Computed values

HSE06 on r2SCAN geometries gives a Zn atom (neighbours O at 1.93, 1.95, 2.02, 2.25 and 2.32 Å; nearest metal Ga at 2.99 Å; 5.19 Å from the defect) at an O vacancy holding one H (charge 0; as H on metal; the missing O was bonded to 2 Ga and 2 Zn; nearest metals Ga at 1.8 Å, Ga at 2.1 Å, Zn at 2.5 Å, Zn at 2.9 Å and Zn at 2.9 Å) in a-In–Ga–Zn–O with cation ratio In:Ga:Zn = 1:3:6 (remark: a learned potential made the glass; this form is never the stable one in HSE06) a net s spin on the atom (in its PAW sphere) of 0.003 electrons, a net p spin on the atom (in its PAW sphere) of 0.002 electrons and a net d spin on the atom (in its PAW sphere) of 0.001 electrons.